First-principles data

With r²SCAN, we obtain for YAg2O4 (C2/c) an elastic constant C11 of 211 GPa, an elastic constant C12 of 105 GPa, an elastic constant C13 of 113 GPa, an elastic constant C22 of 291 GPa, an elastic constant C23 of 115 GPa and an elastic constant C33 of 205 GPa.
With r²SCAN+rVV10, we obtain for BaSrAg2P2 (P-3m1) a hole effective mass in the ab plane of 0.15 m0 and a hole effective mass along c of 0.91 m0.
Calculations on BiSnBS4 (P21) with r²SCAN+rVV10 yield a mean Bader effective charge QB of Bi of 1.33 e, a mean Bader effective charge QB of Sn of 1.10 e, a mean Bader effective charge QB of B of 1.77 e and a mean Bader effective charge QB of S of -1.05 e.
Calculations on WRuB (Pnma) with r²SCAN yield a bulk elastic modulus of 332 GPa.
With r²SCAN+rVV10, we obtain for Sn₃AsSe₆ (P2₁/m) an average volume per atom of 25.9 Å3/atom.
Calculations on Sr₈Ag₂Ga (Cm) with r²SCAN yield an average volume per atom of 42.8 Å3/atom.
Calculations on zinc hexafluorogermanate (P3̄1c) with HSE06 yield a computed minimum direct band gap of 7.28 eV and a computed electronic band gap Eg with SOC included of 7.17 eV.
Calculations on SrAg₂MnBr₈ (P2/m) with r²SCAN+U+rVV10 yield a DOS(EF) of 0.41 per eV per atom.
With r²SCAN + SOC, we obtain for Fe₅NiAl₆ (Cmmm) an orbital moment μL of Ni for spins parallel to the a axis of 0.004 μ_B and a Ni orbital moment for magnetization along the b axis of 0.005 μ_B.
With r²SCAN, we obtain for Y3ZrNi8 (R3m) (remark: metallic, and in good metals electrons carry most of the heat) a Pugh's ductility index (B/G) of 2.34, a compressional wave velocity of 5.31 km s⁻¹, a shear wave velocity of 2.77 km s⁻¹, a mean sound velocity vm of 3.10 km s⁻¹, a θ_Debye of 377 K and a κ_min of 1.0 W m-1 K-1.
With r²SCAN, we obtain for DyMoC₂ (Pnma) a DOS(EF) of 0.34 per eV per atom.
Calculations on Y₄SeS₃ (P6₃/mmc) with HSE06 yield a computed VBM–CBM gap of 0.00 eV.